First-principles data

At the r²SCAN+SOC level, cubic Al2IrLi (No. 225) (in the unit cell of LiIrGa2) shows a D(E) averaged from about 0.2 eV below to about 0.2 eV above EF of 0.378 states/eV per atom and an average vF of 7.475 10⁵ m/s.
According to PBE, NiAs-type molybdenum mononitride (+3% equibiaxial strain in (0001)) has a strain along the (0001) plane normal of -1.699 %.